Computed values

r²SCAN molecular dynamics predicts that the recoil ejection of NH3 from the surface of H/TiN(100) at a coverage of 11.2 atoms/nm² on the initially bare surface (kick along the outward normal to the group NH3 as a whole, which has 1 N-Ti bond to the surface and whose N lies 0.49 Å below the highest atom, 0.71 nm² cell at 0 K, one trajectory after a recoil of 1.129 eV) (remark: may be off, as the trajectory didn't conserve energy well) has a pull-back force on NH3 at 16.3 fs of 0.84 eV/Å, a pull-back force on NH3 at 34.3 fs of 0.52 eV/Å, a pull-back force on NH3 at 61.3 fs of 0.19 eV/Å, a pull-back force on NH3 at 92.8 fs of 0.07 eV/Å and a pull-back force on NH3 at 127.3 fs of 0.03 eV/Å.